- clean TiN(100), tricarbonyl(trimethylenemethane)ruthenium adsorbed on a full inhibitor layer of thiophene (bound by thiophene → C4H3S* + ½ H2; 3.9 per nm²), less one molecule per cell,, cell footprint 1.78 nm², gas pressure set to 10 Pa: transition-state theory on rev-vdW-DF2//r²SCAN+rVV10 (remark: not checked against measurements; with estimated vibrations) common logarithm of the fraction of sites occupied by the intact molecule at equilibrium at 250 °C, disregarding reactions -4.3
- amorphous MoO3 with 4.1 OH per nm² (a model of molybdenum's native oxide), reaction O-H* + Hf(NMe2)4 → O-Hf(NMe2)3* + HNMe2 (Hf(NMe2)4 = tetrakis(dimethylamido)hafnium), 1.46 nm² cell, gas at 10 Pa: transition-state theory on rev-vdW-DF2//r²SCAN+rVV10 (remark: this method missed its lab check on sticking probabilities; an upper limit; no saddle was found; one patch of a glass that a learned potential made; the path was followed in a higher electronic state) log10 of the reactive sticking probability at 250 °C 0.0